First-principles data

1. 4H-SiC, tin replacing carbon (Sn_C), 4H polytype, hexagonal (h) C site, charge +2: PBEsol (remark: rough, as its electronic state depends on the k-points) distance between Sn and its nearest Si neighbour 2.30 Å, interatomic distance r between Sn and its 2nd–4th closest Si atoms 2.35 Å